Simulation summary

When Sc2Te3 [Immm, #71] is calculated with r2SCAN, of the electrons alone, at long wavelengths, the birefringence is 0.260 and the refraction index is 3.470.